Calculated properties

amorphous In-Ga-Zn oxide (In:Ga:Zn = 1:2:1), O atom (bonded to 2 Ga and 1 Zn; 3.33 Å from the defect) at interstitial H (charge -1; as H on metal; nearest metals In at 1.7 Å, Ga at 1.8 Å, Ga at 2.5 Å, Zn at 3.1 Å and Ga at 3.4 Å) by HSE06 on r2SCAN geometries (remark: such values missed their lab check; a learned potential made the glass; usually not the lowest form at this charge; includes a lasting rearrangement of the glass) → quadrupole coupling C_Q of ¹⁷O 5.93 MHz
gas-phase abstraction pathway from VCl4 + SiCl3 to VCl3 + SiCl4 by PW6B95-D3(BJ)//ωB97X-D3(BJ) (remark: the same calculation in ωB97M-V missed its lab check on transition metals' reaction enthalpies) → reaction enthalpy at 298 K -165.5 kJ/mol
HCOOH* dissociation to COOH* and H* on the Rh(211) surface with 1.7 preadsorbed EtCp ligands per nm², surface cell area 1.78 nm² by r2SCAN+rVV10//rev-vdW-DF2 (remark: the same calculation in rev-vdW-DF2 missed its lab check on clean surfaces' barriers; any barrier to entering the layer is left out; the slab's lower magnetic state isn't used) → energy of the transition state relative to the gas-phase reactant -1.10 eV
4H-silicon carbide, titanium-for-silicon substitution complexed with a beryllium-for-silicon substitution (TiSi–BeSi), 4H polytype, charge -1, spin 1/2, on the hexagonal site of Si and the quasi-cubic site of Si, about C1 symmetry, nucleus: C with 4 Si at 1.89 to 1.90 Å, 2.96 Å from the atom with the most spin by r2SCAN on HSE06 geometries (remark: in a test radical the isotropic part was over 25% off the all-electron value) → isotropic ¹³C hyperfine coupling a 15.3 MHz, axial ¹³C hyperfine coupling b (A∥ = a + 2b) 6.73 MHz
anatase TiO2 (I41/amd) doped with Hf on 1.56% of the Ti sites (4.6×10²⁰ cm⁻³), periodic dopants in charge state q = 0, undoped lattice parameters from r2SCAN, w/o SOC by TASK on r2SCAN geometries (remark: not checked against measurements) → number of free carriers per dopant in the host's bands 0.00
hexagonal lanthanum oxide, nitrogen-for-oxygen substitution complexed with a nitrogen-for-oxygen substitution (NO–NO), charge +1, spin 1/2, on the O site with 6 La at a mean 2.73 Å and the O site with 4 La at a mean 2.39 Å, about Cs symmetry, nucleus: La with 6 O at 2.35 to 2.78 Å and 1 N at 2.65 Å, 2.65 Å from the atom with the most spin by PBEsol on HSE06 geometries (remark: this charge is never the stable one; the isotropic part lacks core polarization) → isotropic ¹³⁹La hyperfine coupling a 51.3 MHz, axial ¹³⁹La hyperfine coupling b (A∥ = a + 2b) 13.9 MHz
clean RuO2(110) surface, ordered monolayer of the thiol C12H26S (R-SH → RS* + H*, R = dodecyl, H* on a surface anion), 3.4 molecules/nm², 2 per cell by r2SCAN+rVV10 on rev-vdW-DF2 geometries (remark: not checked against measurements; r2SCAN+rVV10's magnetism here may be an artefact; without spin, though the layer may be magnetic) → reaction energy per molecule (from the uncoated surface and the gas, negative if favourable) -3.16 eV
rock-salt GaN co-doped with 25 at.% Zn and 25 at.% Ge (cation basis), stress-free, Ga24Zn12Ge12N48 SQS supercell, one configuration by DFT-LDA (remark: not checked against measurements) → lattice constant a 4.198 Å